DFT results

| formula | space group | functional | reflectance at 450 nm [%] | reflectance at 550 nm [%] | reflectance at 633 nm [%] | reflectance at 650 nm [%] |
|---|---|---|---|---|---|---|
| MgCu5Au7 | Imm2 | r2SCAN | 56 | 66 | 74 | 76 |
| trigonal PtTi2Te6 | P-31m | r2SCAN+rVV10 | 47 | 41 | 39 | 39 |
| LaIn2Bi | P4/mmm | r2SCAN+rVV10 | 60 | 63 | 73 | 73 |
| rhombohedral Hf6IrSn | R-3 | r2SCAN | 50 | 56 | 56 | 56 |
| monoclinic Ba3Pt2Bi4 | C2/m | r2SCAN+rVV10 | 44 | 45 | 46 | 46 |
| tetragonal TaNb2V | P4/mmm | r2SCAN | 53 | 58 | 58 | 58 |
| tetragonal Sc2ZrP2 | P4/mbm | r2SCAN | 40 | 45 | 44 | 44 |
| orthorhombic Y2MgNi2 | Cmmm | r2SCAN | 52 | 57 | 57 | 58 |
| tetragonal La2Cu3Zn4Al | P-4m2 | r2SCAN | 58 | 55 | 58 | 60 |
| tetragonal Ag6CuSe4 | I-42m | r2SCAN | 30 | 31 | 28 | 27 |
| monoclinic La4PNS2 | P2/m | r2SCAN | 25 | 16 | 7 | 6 |
| monoclinic Hf2NiGa3 | Cm | r2SCAN | 47 | 46 | 48 | 49 |
| tetragonal Ba3Co4Si16 | I4/mmm | r2SCAN | 51 | 53 | 52 | 52 |
| hexagonal CaMg2Cu9 | P63/mmc | r2SCAN | 62 | 69 | 77 | 79 |
| orthorhombic Sr2Au | Pnnm | r2SCAN | 71 | 65 | 67 | 67 |
| cubic ScTaFeCo | F-43m | r2SCAN | 53 | 54 | 54 | 54 |